DFT results

Q: What does DFT (PBEsol) give for a neutral Mo vacancy in MoFeGa (P-62m) (27-atom cell)?
A: The near-Fermi-level density of states (DOS, window half-width ≈ 0.4 eV) is 0.747 states/eV per atom, the spin polarization near the Fermi level is -0.28 %, the total spin magnetic moment of the cell is 0.182 μ_B and the largest on-site spin moment is 0.913 μ_B.

Q: What does DFT (PBEsol) give for a freestanding sheet of PdN2O6?
A: The ionisation energy is 7.0 eV.

Task: estimate the r2SCAN meta-GGA result for Cd substituting for Si in C40 CrSi2 (P6222) (2.08% Cd).
Answer: cell length a 4.391 Å, lattice parameter c 6.316 Å, mean dopant-site bond length (CN = 10) 2.584 Å and lattice volume change on a per-atom basis 1.195 %

Task: estimate the DFT (PBEsol) result for MgSbSe2Br (C2/m) (remark: without LO-TO splitting).
Answer: top zone-centre optical mode 286 cm^-1

Q: What does r2SCAN meta-GGA give for the (100) surface of RuPtNi2 (I-4m2) (3.6 Å film)?
A: The magnetic moment is 1.1 μ_B/atom.

Task: estimate the DFT-LDA result for Mg2Zn2Se3Te (010) (Cm) (4.2 Å thin film).
Answer: computed electronic band gap 2.8 eV

Task: estimate the rVV10 result for Nb3Ga2C (P4132).
Answer: E_f -0.4 eV per atom

Q: What does MGGAC give for Pt3B2 (R-3c)?
A: The near-Fermi-level density of states (DOS, window half-width ≈ 0.2 eV) is 0.123 states/eV per atom.

Q: What does PBEsol+D3 give for a neutral B interstitial in Ga3BP4 (Amm2) (32-atom cell)?
A: The computed largest E_g near the Fermi energy is 0.492 eV and the computed E_gap (HOMO-LUMO) is 0.000 eV.

Task: estimate the HSE03 result for a neutral Y-on-Ga antisite in YRuGa (P-6m2) (36-atom cell).
Answer: near-Fermi-level density of states (DOS, window half-width ≈ 0.4 eV) 0.549 states/eV per atom

Q: What does r2SCAN meta-GGA give for Pt2AgGa2 (101) (P4/mbm) (10.5 Å thin film)?
A: The near-Fermi-level density of states (DOS, window half-width ≈ 0.2 eV) is 0.327 states/eV per atom.

Q: What does r2SCAN meta-GGA give for the (110) surface of RhAuCu2 (P4/mmm) (3.9 Å film)?
A: The average nearest-neighbor distance is 2.521 Å, the distance between the top and bottom atomic planes of the slab is 2.519 Å and the minimum nearest-neighbour distance is 2.494 Å.